PdPtSe₄ (P2₁/c) by HSE06@PBE => calculated lowest direct bandgap 1.364 eV
Bi₄Sb₂Te₉ (Cm), two-dimensional crystal, 2 layers thick by PBE+D3(BJ) => average nearest-neighbor distance 3.058 Å, vertical height h between the lowest and highest atoms 17.70 Å, average interlayer spacing 10.14 Å
Hf₃OTi₃ (Cm) by GGA-PBE => lattice parameter a 5.396 Å, unit-cell edge length b 9.230 Å, lattice parameter c 4.927 Å, conventional unit-cell parameter β 90.27 deg
GaSb₃Se₄Te₂, neutral missing Sb atom (VSb) (site 2 of 3) in a sheet, 20 atoms per supercell by GGA-PBEsol => calculated largest energy gap near the Fermi level 0.440 eV, calculated gap between the highest occupied and lowest unoccupied levels 0.000 eV
Ga₃Ta, (100)-cut slab, thickness ≈ 10 Å, Cd substituted for the outermost Ga by revPBE => density of states within about 0.2 eV of the Fermi energy 0.603 states/eV per atom
ZrSn3Se2S6 (C2/m) by r²SCAN (remark: doubtful: it includes the strain energy of another functional's geometry) => energy of mixing ΔE_mix (reference states: ZrSn₃Se₈ and ZrSn₃S₈, both in space group P-3m1) 7.809 meV per atom
(001) rock-salt hafnium nitride surface (Fm-3m), thickness t = 13.6 Å by GGA-PBEsol => work function Φ 2.34 eV; vs observed: HfN (Fm-3m): work function = 3.7 eV
Sr2AlIn3S8 (Pm) by PBE+D3(BJ) => average electron effective mass 0.31 mₑ
cubic silver(I) oxide, N on the O site (NO), 1-in-8 replacement by SevenNet-0 (machine-learned potential) => ΔE_sub 2.76 eV
AlBaSi (P-6m2), Sr on the Ba site (SrBa), 1-in-8 replacement by revTPSS => density of states within about 0.4 eV of the Fermi energy 0.511 states/eV per atom
(100) BeCdP₄Sn₂ surface (I-4), thickness t = 14.2 Å by r2SCAN+rVV10 => CBM depth below vacuum 4.73 eV
HgLiTe (Pnma), (100) surface, 11.8 Å film by r²SCAN (remark: doubtful: the cells may differ in a second way, such as a distortion that only some of them made, so their differences needn't come from the stated change) => work function Φ 4.74 eV